Crystal; Case; Functional; Remark; Final-state Bader charge of F, including the core-hole charge [e]; Number of electrons gained by the adsorbate on core-hole formation from Bader analysis, which overestimates the charge transfer
amorphous Al2O3 with 7.2 OH per nm²; "F atom (bonded to Cl; one of 2 alike) of intact adsorbed ClF3, coverage 0.90 per nm²"; r2SCAN on r2SCAN+rVV10 geometries; "one small patch, and a learned potential made the glass; the surface is metastable, as it has a lower form; at best metastable, as a reacted form is lower; less sure, as electrons probably drifted into a level that the hole pulls down"; 0.10; 0.37